| compound | symmetry | theory | remark | result |
|---|---|---|---|---|
| Sc2TiRh3 | Cmmm | HSE03 | - | D(E) averaged from about 0.2 eV below to about 0.2 eV above EF 0.565 states/eV per atom |
| MgCd2F6 | P-31m | GGA-PBEsol | - | me* 0.47 m0 |
| PdCuAl2 | Fm-3m | DFT-LDA | without LO-TO splitting | ω_max(Γ) 292 cm⁻¹ |
| Pt5In | P-62m | r2SCAN+SOC | - | D(E) averaged from about 0.2 eV below to about 0.2 eV above EF 0.894 states/eV per atom |
| 1T-PtSe2 | P-3m1 | rVV10 | - | frequency of the lowest Γ-point optical mode (negative values denote imaginary frequencies) 151.2 cm⁻¹ |
| BaAgSn3 | I4mm | TM | - | formation enthalpy -0.51 eV/atom |
| Zn3AsCl3 | Pm | PET-OMAD-S (machine-learned potential) | - | formation enthalpy -0.77 eV/atom |
| AgBC4P4 | P-43m | GGA-PBEsol | - | me* 1.78 m0 |